Computed values

We ran HSE on orthorhombic Ti₃ZrNb₂GeSi₂ (space group #38) (remark: doubtful: it includes the strain energy of another functional's geometry) and found that its heat of formation is -0.79 eV/atom.